DFT results

* a Ga vacancy with added 3 H near the interface of Si3N4 on the polar faces of Al0.25Ga0.75N, 3.2 Å into the Al0.25Ga0.75N from interface 1, the metal face, (0001), of Al0.25Ga0.75N against Si3N4: HISS (remark: one site in one model; shallow levels aren't counted) q(E$_{F}$ = E$_{VBM}$), Al$_{0.25}$Ga$_{0.75}$N 1 e, q (E$_{F}$ at Al$_{0.25}$Ga$_{0.75}$N CBM) 0.00 e